monoclinic Ag2In2Te3S (C2, no. 5) by DFT-HSE06 → calculated direct gap Eg^dir 1.06 eV
KTa2Te4 (C2/m) by vdW-DF3-opt2, for its lowest face → E_surf 0.29 J m-2, electron work function 2.20 eV